Calculated properties

Task: estimate the r2SCAN result for LiGd2RuO6 in P21/c.
Answer: formation energy -2.68 eV/atom

Task: estimate the r2SCAN result for alpha-PbO2-type germanium dioxide.
Answer: formation energy -1.78 eV/atom
Experiment gives GeO2 (phase not stated) a formation enthalpy of -580 kJ/mol (298 K).

Task: estimate the HSE06+D3 result for Sb₃AsS₆ in Pmc2₁.
Answer: formation energy -0.25 eV/atom

Task: estimate the r2SCAN result for Ti₄GaN₂ in Cmcm.
Answer: formation energy -1.38 eV/atom